When the (001) surface of Ta2Cr in I4/mmm (19.3 Å film) is calculated with LDA, the electronic density of states near the Fermi level (within about 0.2 eV) is 0.991 states/eV per atom.

When InGeTe3 in P21/m is calculated with WC, the electronic density of states near the Fermi level (within about 0.2 eV) is 0.436 states/eV per atom.

We ran optPBE-vdW on a (100) slab of Ag2CuSbTe4 in I-42m, No. 121 (film thickness 15.5 Å) and found that its electronic density of states near the Fermi level (within about 0.2 eV) is 0.527 states/eV per atom.

We ran GAM on a (11-20) slab of intermetallic Ca4Ag2ZnGa in R-3m, No. 166 (film thickness 10.3 Å) and found that its electronic density of states near the Fermi level (within about 0.2 eV) is 0.726 states/eV per atom.

When a (001) slab of scandium digermanide in Cmcm, No. 63 (film thickness 9.4 Å) is calculated with GGA-PBEsol, the electronic density of states near the Fermi level (within about 0.2 eV) is 0.472 states/eV per atom.

When the (110) surface of NbW3 in Fm-3m (9.0 Å film) is calculated with MS-PBEl, the electronic density of states near the Fermi level (within about 0.2 eV) is 0.687 states/eV per atom.

When a (101) thin film of BaRu2As2 (barium ruthenium arsenide) (about 8 Å thick, orientation given in the ordered crystal's axes, with bismuth in place of the outermost arsenic) is calculated with BLYP, the electronic density of states near the Fermi level (within about 0.2 eV) is 0.925 states/eV per atom.

We ran GGA-PBEsol on a (311) slab of Mn3Ge (manganese germanide) in Pm-3m, No. 221 (film thickness 4.3 Å) (remark: doubtful) and found that its electronic density of states near the Fermi level (within about 0.2 eV) is 0.800 states/eV per atom, its spin polarization near the Fermi level is 11.87 % and its maximum local spin moment is 3.057 μB.

We ran GGA-PBEsol on a (001) thin film of elemental rhodium (about 9 Å thick, with platinum in place of the outermost rhodium) and found that its electronic density of states near the Fermi level (within about 0.2 eV) is 1.523 states/eV per atom.

When a (001) slab of PdNi2P (palladium nickel phosphide) in Cmcm, No. 63 (film thickness 9.7 Å) is calculated with r²SCAN+rVV10, the electronic density of states near the Fermi level (within about 0.2 eV) is 0.543 states/eV per atom.

We ran r²SCAN on a (10-11) slab of μ-Ta7Fe6 (film thickness 8.4 Å) and found that its electronic density of states near the Fermi level (within about 0.2 eV) is 0.889 states/eV per atom, its spin polarization near the Fermi level is 0.71 % and its maximum local spin moment is 3.031 μB.

We ran GGA-PBEsol on a (010) slab of intermetallic LaPdGaAl2 in Imm2, No. 44 (film thickness 8.7 Å) and found that its electronic density of states near the Fermi level (within about 0.2 eV) is 0.673 states/eV per atom.

We ran r²SCAN on the (110) surface of Ti5CN4 in I4/mmm (4.2 Å film) and found that its electronic density of states near the Fermi level (within about 0.2 eV) is 0.473 states/eV per atom.

When a (11-20) slab of ScTiSnN (scandium titanium tin nitride) in P63mc, No. 186 (film thickness 7.9 Å) is calculated with r²SCAN, the electronic density of states near the Fermi level (within about 0.2 eV) is 0.569 states/eV per atom.

We ran HSE06 on a (11-20) slab of YPtP (yttrium platinum phosphide) in P-6m2, No. 187 (film thickness 12.2 Å) and found that its electronic density of states near the Fermi level (within about 0.2 eV) is 0.201 states/eV per atom.

We ran MS-B86bl on the (100) surface of ThRh2B2C in I4/mmm (7.7 Å film) and found that its electronic density of states near the Fermi level (within about 0.2 eV) is 0.372 states/eV per atom.